Compound & Space group & Case & Method & Remark & Result \\
\hline
HfZrO$_4$ & No. 50 & $\mathrm{In_{Hf}}$ center, 1 of 4 replaced & WC & doubtful: the moment doesn't fit the electron count, so bands are partly filled on this k-mesh & net spin moment of the cell 0.534 μB; largest spin moment on one atom 0.025 μB \\
rock salt CdS & - & $\mathrm{Cu_{Cd}}$ center, 1 of 16 replaced & GGA-PBEsol & doubtful: the moment doesn't fit the electron count, so bands are partly filled on this k-mesh & net spin moment of the cell 0.852 μB; largest spin moment on one atom 0.277 μB \\
β-Si3N4 & P63/m & O substituting for N (site 1 of 2), 1 in 16 & vdW-DF-cx & doubtful & net spin moment of the cell 0.099 μB; largest spin moment on one atom 0.009 μB \\
Al2PAs & P3m1 & Zn substituting for Al (site 3 of 6), 1 in 24 & GGA-PBE & doubtful: the moment doesn't fit the electron count, so bands are partly filled on this k-mesh & net spin moment of the cell 0.556 μB; largest spin moment on one atom 0.051 μB \\
Mn$_2$SeTe & No. 8 & $\mathrm{V_{Se}}^{×}$ center, 32-site supercell & HSE03 & - & net spin moment of the cell 0.000 μB; largest spin moment on one atom 4.504 μB \\
rock-salt SrS & Fm-3m & N substituting for S, 1 in 27 & r²SCAN & - & net spin moment of the cell 1 μB \\
GaAlO3 & R3 & N substituting for O (site 2 of 2), 1 in 24 & GGA-PBE & - & net spin moment of the cell 1 μB; largest spin moment on one atom 0.635 μB \\
WMo$_3$SeTe$_7$ & No. 156 & $\mathrm{W_{Te}}^{×}$ center (site 5 of 7), 36-site supercell & optB86b-vdW & - & net spin moment of the cell 0.000 μB; largest spin moment on one atom 0.001 μB \\
CsMnI3 & P63/mmc & Sr substituting for Cs, 1 in 6 & GGA-PBE & doubtful & net spin moment of the cell 0.135 μB; largest spin moment on one atom 4.241 μB \\
Li$_5$SbO$_5$ & No. 12 & $\mathrm{V_{Li}}^{×}$ center (site 1 of 3), 44-site supercell & r²SCAN & doubtful & net spin moment of the cell 0.946 μB \\
GaAl$_5$As$_6$ & No. 156 & $\mathrm{Si_{As}}$ center (site 4 of 6), dopant: Si, 4.17% & GGA-PBEsol & doubtful: the moment doesn't fit the electron count, so bands are partly filled on this k-mesh & net spin moment of the cell 0.556 μB; largest spin moment on one atom 0.059 μB \\
ScYAlN$_3$ & No. 156 & $\mathrm{Cd_{Y}}$ center, 1 of 4 replaced & AM05 & doubtful & net spin moment of the cell 0.208 μB; largest spin moment on one atom 0.023 μB \\
Zn$_4$S$_3$Se & No. 156 & $\mathrm{V_{Zn}}^{×}$ center (site 4 of 4), 32-site supercell & PBEsol+D3(BJ) & doubtful: the moment doesn't fit the electron count, so bands are partly filled on this k-mesh & net spin moment of the cell 0.768 μB; largest spin moment on one atom 0.161 μB \\
Hf3S5Se & - & As substituting for S (site 1 of 2) in a sheet, 20% As & GGA-PBEsol & doubtful & net spin moment of the cell 0.360 μB; largest spin moment on one atom 0.086 μB \\
ZnTe & No. 216 & $\mathrm{V_{Zn}}^{×}$ center, 32-site supercell & revPBE & doubtful: the moment doesn't fit the electron count, so bands are partly filled on this k-mesh & net spin moment of the cell 0.859 μB; largest spin moment on one atom 0.112 μB \\
BiSeI & Pnma & Pb substituting for Bi, 1 in 8 & GGA-PBE & doubtful: the moment doesn't fit the electron count, so bands are partly filled on this k-mesh & net spin moment of the cell 0.807 μB; largest spin moment on one atom 0.073 μB \\
MnO & R-3m & N substituting for O, 1 in 14 & PW91 & doubtful & net spin moment of the cell 0.018 μB; largest spin moment on one atom 4.253 μB \\
YScGaN3 & P3m1 & Cd substituting for Ga, 1 in 4 & GGA-PBEsol & doubtful & net spin moment of the cell 0.328 μB; largest spin moment on one atom 0.033 μB \\
Zr2SiGeO8 & I-4 & neutral Zr vacancy (site 2 of 2), 24-atom cell & GGA-PBE & - & net spin moment of the cell 3.999 μB; largest spin moment on one atom 0.636 μB \\
MgCdZn3Se5 & R3m & N substituting for Se (site 4 of 5), 20% N & GGA-PBE & doubtful: the moment doesn't fit the electron count, so bands are partly filled on this k-mesh & net spin moment of the cell 0.830 μB; largest spin moment on one atom 0.479 μB \\
Mg$_2$TeSe & No. 115 & $\mathrm{Br_{Te}}$ center, 1 of 8 replaced & GGA-PBEsol & doubtful & net spin moment of the cell 0.497 μB; largest spin moment on one atom 0.010 μB \\
demicheleite-(Br) (BiSBr) & - & $\mathrm{Te_{Br}}$ center, dopant: Te, 25% & LDA & doubtful: the moment doesn't fit the electron count, so bands are partly filled on this k-mesh & net spin moment of the cell 0.841 μB; largest spin moment on one atom 0.361 μB \\
1T-SnSe$_2$ & No. 164 & $\mathrm{In_{Sn}}$ center, 1 of 9 replaced & HSE06 & - & net spin moment of the cell 1 μB; largest spin moment on one atom 0.064 μB \\
AgBiMo2O8 & I-4 & V substituting for Mo (site 1 of 2), 1 in 4 & r²SCAN & - & net spin moment of the cell 1 μB; largest spin moment on one atom 0.238 μB \\